First-principles data

We ran HSE06 on HfRhPtAu (space group No. 47) and found that its volume is 16.1 Å³ per atom. When Rh4PtAl5 (space group No. 123) is calculated with N12, the formation energy is -1.04 eV per atom. When cubic perovskite SrRuO3 is calculated with PBEsol (remark: doubtful), the highest zone-centre vibration of the computed cell is 727.3 cm⁻¹. When SbAlNP (space group No. 17) is calculated with PET-OMAD-S (machine-learned potential) (remark: without LO-TO splitting), the highest zone-center phonon frequency is 757 cm⁻¹. When Ti3RuAg4 (space group No. 123) is calculated with vdW-DF-cx, the net magnetic moment is 0.09 μB per atom. We ran PET-OMat-S (machine-learned potential) on Sn4PbS2Se3 (space group Imm2) and found that its highest zone-centre vibration of the computed cell is 190.7 cm⁻¹. We ran optB88-vdW on Au2ZnGa2 (space group P-3m1) (on the lattice of Pt2ZnGa2) and found that its density of states within about 0.2 eV of the Fermi level is 0.271 states/eV per atom. When AgCNS (space group No. 160) (+1.5% [1-100] uniaxial strain) is calculated with r2SCAN, the static dielectric constant is 6.3. When GaAlO3 (space group No. 148) is calculated with PBEsol, the elastic constant C33 is 398.5 GPa, the elastic constant C44 is 99.50 GPa, the Poisson's ratio (Hill average) is 0.282, the longitudinal speed of sound in a polycrystal is 8.575 km/s, the transverse speed of sound in a polycrystal is 4.722 km/s and the elastic Debye temperature is 749.4 K. We ran r2SCAN on AgAlTe2 (space group No. 166) and found that its hole mass (harmonic mean over directions) is 0.399 m_e. When FeRhNi4 (space group No. 38) is calculated with vdW-DF-C09, the density of states within about 0.2 eV of the Fermi level is 1.024 states/eV per atom, the spin polarisation near the Fermi level is -49.79 % and the largest spin moment on one atom is 2.822 μB. We ran SevenNet-0 (machine-learned potential) on HfTi2Ru3Fe3Ge3 (space group No. 44) and found that its bulk modulus is 179 GPa. When RbYTe2 (space group No. 164) is calculated with SG4, the volume is 36.4 Å³ per atom. When SnCl3 (space group No. 12) (at 8 GPa) is calculated with rVV10 (remark: doubtful: the cells may differ in a second way, such as a distortion that only some of them made, so their differences needn't come from the stated change; without LO-TO splitting), the highest zone-center phonon frequency is 357 cm⁻¹. We ran PBEsol on CdSc2SiN4 (space group No. 121) (at 10 GPa) and found that its lowest optical phonon at the zone centre (negative if imaginary) is 144.7 cm⁻¹. We ran r2SCANh on Ba4N2HI (space group No. 166) (+2.25% [0001] uniaxial strain) and found that its calculated band gap is 2.02 eV. We ran PET-OMAD-S (machine-learned potential) on InGaAlBN4 (space group No. 82) and found that its volume is 10.4 Å³ per atom. When ReRh3 (space group No. 194) is calculated with HISS+SOC, the density of states within about 0.2 eV of the Fermi level is 0.775 states/eV per atom. When beta-HgS ((001) in-plane biaxial strain of +3%) is calculated with optPBE-vdW, the energy relative to the unstrained cell is 4.548 meV/atom and the mean in-plane stress, positive in tension is 0.899 GPa. When In2Al2N3As (space group No. 25) is calculated with optB88-vdW, the calculated band gap is 0.00 eV. When Cs2RbSbF6 (space group No. 225) is calculated with r2SCAN, the calculated smallest direct gap is 4.505 eV. We ran r2SCAN+SOC on BaLi2AlS4 (space group No. 23) (using the BaAg2AlS4 cell parameters) and found that its density of states within about 0.2 eV of the Fermi level is 0.980 states/eV per atom. We ran PBEsol on rock salt GaTe (space group No. 225) ((001) in-plane biaxial strain of +0.75%) and found that its density of states within about 0.2 eV of the Fermi level is 0.394 states/eV per atom, its mean Fermi velocity is 11.53 10⁵ m/s, its energy relative to the unstrained cell is 0.716 meV/atom and its mean in-plane stress, positive in tension is 0.791 GPa. We ran TM on Ta3AlC2 (space group P63/mmc) and found that its density of states within about 0.4 eV of the Fermi level is 0.184 states/eV per atom. We ran SevenNet-l3i5+D3(BJ) (machine-learned potential) on Sr2ScO3Cl (space group No. 129) and found that its bulk modulus is 80 GPa. We ran r2SCAN on In3GaAl2P6 (space group No. 115) (remark: doubtful) and found that its mean electron effective mass is 0.18 electron masses. When ε-Co3N (-0.75% [0001] uniaxial strain) is calculated with PBEsol, the lowest optical phonon at the zone centre (negative if imaginary) is 151.4 cm⁻¹. When Rb4SeTe (space group R-3m) is calculated with r2SCAN, the lattice constant a is 5.872 Å, the lattice constant c is 28.76 Å, the density is 3.182 g/cm³, the mean distance to the nearest neighbour is 3.528 Å, the shortest distance from Se to its first shell of neighbours is 3.470 Å and the longest distance from Se to its first shell of neighbours is 3.558 Å. We ran LDA+U on Sr2Mn2OTe2F2 (space group No. 139) (uniaxial [110] strain of -1.5%, laterally clamped) and found that its largest spin moment on one atom is 4.469 μB. We ran PBEsol+DMFT on NaLi2MoF6 (space group No. 148) (uniaxial [0001] strain of +3%, laterally clamped) and found that its largest lasting moment of a d shell in the paramagnet is 2.881 μB and its largest instantaneous moment of a d shell is 2.971 μB. When Cd4Zn3S6Se (space group No. 160) ((0001) in-plane biaxial strain of +0.5%) is calculated with Stillinger-Weber (force field) (remark: without LO-TO splitting), the highest zone-center phonon frequency is 444 cm⁻¹. When Cd3Sn3BiAs2Sb3 (space group No. 8) is calculated with PET-OMAD-S (machine-learned potential), the volume is 32.3 Å³ per atom.